Calculated properties

trigonal C₃MoNbSi (space group P3m1), P3m1 site ordering, fraction of unlike pairs = 21% by HSE06 → theoretical E_gap 0.00 eV
BaCu4Se3 (space group Cmcm) by PBEsol → volume 19.2 Å³/atom
tetragonal Pt-Ni-Sn compound Pt₄Ni₃Sn (space group I4/mmm), spin-restricted by optPBE-vdW (remark: doubtful: it includes the strain energy of another functional's geometry) → energy with respect to the ferromagnetically initialized state 20.36 meV per Ni atom
monoclinic K₂SrCd₂Te₄ (potassium strontium cadmium telluride) (space group C2/m), -0.8% isotropic strain within the (010) plane by HSE06 → volume 36.6 Å³/atom